First-principles data

* uncovered Cu(111) compared with OH/NH-terminated β-Si$_3$N$_4$(0001) (6.0 and 6.0 per nm² respectively), initial uptake of (cyclopentadienyl)tris(dimethylamido)hafnium with no inhibitor, precursor partial pressure 10 Pa: transition-state theory on optB88-vdW//r²SCAN+rVV10 (no better than guessing on published processes) (remark: r2SCAN+rVV10 missed its lab check on sticking probabilities; first steps on ideal surfaces, not a film's selectivity; the slab has a lower form; this approach missed its lab check on selectivity; uptake on Cu(111) may be too high; uptake on hydroxylated Si3N4 may be too high) log10 of the uptake rate on Cu(111) over that on hydroxylated Si$_3$N$_4$ at 150 °C -0.1, log10 of the uptake rate on Cu(111) over that on hydroxylated Si$_3$N$_4$ at 250 °C -0.8, log10 of the uptake rate on Cu(111) over that on hydroxylated Si$_3$N$_4$ at 350 °C -1.6